DFT results

We ran transition-state theory on optB88-vdW//r²SCAN+rVV10 on MoO2Cl2 adsorbed on a full inhibitor layer of (3-aminopropyl)triethoxysilane (bound by APTES + H* → SiC7H18NO2* + C2H6O; 1.4 per nm²) on OH-terminated amorphous SiO<sub>2</sub> (4.1 OH nm⁻²) (simulation cell cross-section 1.45 nm²) (remark: not checked against measurements; one patch of a glass that a learned potential made; the slab has a lower form; with estimated vibrations) and found that its Arrhenius activation energy of molecular desorption (400 °C) is 0.93 eV, its log10 of the rate constant of molecular desorption in s⁻¹ (250 °C) is 9.4, its log10 of the rate constant of molecular desorption in s⁻¹ (400 °C) is 11.4 and its log10 of the rate constant of molecular desorption in s⁻¹ (550 °C) is 12.7.